{"compound": "LaTaN₂O", "space_group": "P2₁/m, no. 11", "method": "DFT-PBEsol", "remark": "without LO-TO splitting", "highest zone-center phonon frequency [cm⁻¹]": 812}
{"compound": "CuBiSF2", "space_group": "Cmcm", "system": "(100) surface, 3.8 Å film", "method": "DFT-HSE06", "ionization potential [eV]": 6.58}
{"compound": "In₂AlAsSb₂", "space_group": "P1, no. 1", "method": "DFT-r2SCAN", "lattice constant a [Å]": 4.441, "lattice constant b [Å]": 6.276, "lattice constant c [Å]": 7.654, "density [g/cm³]": 5.163, "mean distance to the nearest neighbour [Å]": 2.601, "mean distance from In to its 4 nearest neighbours [Å]": 2.765}
{"compound": "Mg₄GaSn", "system": "thin (101)-oriented layer, about 11 Å thick ({111} on the underlying cubic axes), with Li for the outermost Mg", "method": "DFT-PBEsol", "work function [eV]": 3.58}